| Formula | System | Theory | Remark | Distance from Si to its nearest bonded Ni neighbour [Å] | Maximum Si–Ni bond length [Å] | Internuclear distance of the silicon-silicon bond [Å] | Si(surface)-C(adsorbate) bond distance [Å] |
|---|---|---|---|---|---|---|---|
| bare NiSi(010), in the setting Pnma, whose b is the shortest axis | surface Si atom (bonded to 4 Ni and Si, and to C of the adsorbate; level with the adsorbate-free surface's top heavy atom) beside intact adsorbed RuCp2, coverage 0.89 per nm² | r2SCAN+rVV10 | the thin slab distorts; the surface is metastable, as it has a lower form; partly dissociated, with a bond stretched by over 18% | 2.29 | 2.39 | 2.51 | 1.99 |